r2SCAN meta-GGA gives monoclinic ScAl<sub>3</sub>O<sub>6</sub> [Cm] a static relative permittivity of 10.1.